compound, functional, remark, result
"magnesium orthosilicate (010) [Pnma] grown on tin dioxide (100) [P42/mnm], coincidence cell 2", r²SCAN+rVV10, -, W_sep 1.84 J/m^2; minimum interfacial distance 1.94 Å; interfacial dipole energy -1.73 eV
SrPd2(110) [Fd-3m] grown on InGaP2(112) [P-4m2] [zincblende (110)], r²SCAN+rVV10, -, minimum interfacial distance 2.31 Å; interfacial dipole energy -1.01 eV
yttrium fluoride (010) [Pnma]/zinc diselenide (110) [Pa-3] heterostructure, r²SCAN+rVV10 with HSE06 band edges, -, VBO (YF3 − ZnSe2) -4.96 eV; CBO (YF3 − ZnSe2) 3.70 eV
iridium triphosphide (100) [Im-3] contacted by neodymium monosulfide (100) [Fm-3m], r²SCAN+rVV10 with HSE06 band edges, this method failed a lab check: a barrier's change between two metals on one substrate; 4f levels left out, barrier height ΦBn 1.06 eV; barrier height ΦBp -0.368 eV
I4/mcm Ta5Ge3(211) on I41/a BaWO4(101), r²SCAN+rVV10, this method failed a lab check: work of separation, W_sep 1.11 J/m^2
sodium iodide (110) [Fm-3m] grown on scandium(III) sulfide (001) [Fddd], r²SCAN+rVV10, -, W_sep 0.472 J/m^2; minimum interfacial distance 2.71 Å; interfacial dipole energy -0.652 eV
silicon triboride (100) [Imma] contacted by aluminum(100) [Fm-3m], r²SCAN+rVV10 with HSE06 band edges, this method failed a lab check: a barrier's change between two metals on one substrate, barrier height ΦBn 0.785 eV; barrier height ΦBp 1.40 eV
"copper indium sulfide (101) [I-42d] grown on ruthenium diarsenide (010) [Pnnm], coincidence cell 2", r²SCAN+rVV10, -, W_sep 0.903 J/m^2; minimum interfacial distance 2.25 Å; interfacial dipole energy 0.265 eV
aluminum phosphide (110) [F-43m] grown on hafnium silicate (101) [I41/amd], r²SCAN+rVV10, -, W_sep 0.987 J/m^2; minimum interfacial distance 1.78 Å; interfacial dipole energy 2.17 eV
molybdenum trioxide (100) [Pnma] grown on zinc silicon arsenide (110) [I-42d], r²SCAN+rVV10, -, W_sep 0.598 J/m^2; minimum interfacial distance 1.68 Å; interfacial dipole energy 1.14 eV
AlAs0.5625Sb0.4375/Zn0.125Mg0.875S0.625Te0.375 heterojunction grown on InP(110), HSE06+SOC, this method failed a lab check: barrier for electrons, CBO (Zn0.125Mg0.875S0.625Te0.375 − AlAs0.5625Sb0.4375) -0.0420 eV
cadmium cyanamide (11-20) [R-3m]/zinc oxide (11-20) [P63mc] heterostructure, r²SCAN+rVV10 with HSE06 band edges, -, VBO (CdCN2 − ZnO) 0.231 eV; CBO (CdCN2 − ZnO) 1.31 eV
SiC2N4(111) [Pn-3m] contacted by platinum(111) [Fm-3m], r²SCAN+rVV10 with HSE06 band edges, this method failed a lab check: a barrier's change between two metals on one substrate, barrier height ΦBn 3.42 eV; barrier height ΦBp 2.14 eV
P6/mmm ScB2(0001) on Pnma LaCrO3(110), r²SCAN+rVV10, this method failed a lab check: work of separation, W_sep 2.57 J/m^2
Hf0.5Ti0.5O1.71N0.19 on a 4H-SiC substrate, r²SCAN with hybrid band edges, a learned potential made the glass, VBO (4H-SiC − Hf0.5Ti0.5O1.71N0.19) 1.44 eV
manganese selenide (100) [Fm-3m] grown on gallium arsenide (100) [F-43m], r²SCAN+rVV10, -, W_sep 1.12 J/m^2; minimum interfacial distance 2.65 Å; interfacial dipole energy -0.474 eV